YLuNb2O8 [C2] by SCAN+rVV10 => energy of mixing from YNbO4 and LuNbO4 in the C2/c structure 1.380 meV/atom